First-principles data

formula	space group	theory	magnetic moment [μB per atom]
RbSbS3	P2_1	r²SCAN+rVV10	0.00